DFT results

When tetragonal BaIr₂Sn₂ [I4/mmm, no. 139] is calculated with DFT (r2SCAN), the magnetic moment per atom is 0.00 μ_B/atom.

When orthorhombic Sr₂ScSn₂ [Cmmm, no. 65] is calculated with DFT-PBE, the magnetic moment per atom is 0.00 μ_B/atom.